Computed values

formula, symmetry, system, theory, result
monoclinic ThTi2O6, C2/c, -, DFT-r2SCAN, maximum phonon wavenumber 814 cm^-1; highest longitudinal-optic mode frequency at the Brillouin zone centre 814 cm^-1; mean vibrational frequency 364 cm^-1; Θ_D from the first moment of the phonon DOS 699 K; maximum phonon gap 21 cm^-1; zero-point energy (ZPE) 67.7 meV/atom
CsNbO3, P21/c, at 300 K, DFT-r2SCAN, force from third-order IFCs as % of that from second-order IFCs at classical thermal displacements 15; 100 × τ_4ph⁻¹/τ_total⁻¹ for heat-carrying modes 9; percentage of lattice thermal conductivity from wave-like tunnelling 29